Calculated properties

* MgRhZn (I4/mmm): r2SCAN-L (remark: doubtful: it includes the strain energy of another functional's geometry) formation energy -0.33 eV atom⁻¹